DFT results

* AgW2O2F9 (space group P2/c): HSE06 theoretical smallest direct gap 4.80 eV, theoretical band gap in the presence of spin-orbit coupling 4.58 eV, theoretical smallest direct gap including spin–orbit coupling (SOC) 4.62 eV
* PdAu3F9 (space group Cc): HSE06 theoretical smallest direct gap 0.62 eV, theoretical band gap in the presence of spin-orbit coupling 0.24 eV, theoretical smallest direct gap including spin–orbit coupling (SOC) 0.56 eV